formula & case & method & remark & log10 of the rate constant of desorption of the gaseous product in s⁻¹ (250 °C) & log10 of the reaction probability per collision (250 °C) \\
\hline
non-crystalline HfO2 with an areal fluorine density of 6.7 atoms nm⁻² & reaction F* + HfCl4 → Cl* + HfFCl3 at a full inhibitor layer of aniline (bound by aniline → aniline*; 3.3 per nm²), less one molecule per cell,, 1.19 nm² cell, gas at 10 Pa & transition-state theory on r2SCAN+rVV10 & not checked against measurements; one patch of a glass that a learned potential made; the slab has a lower form; with estimated vibrations & -1.9 & 0.0 \\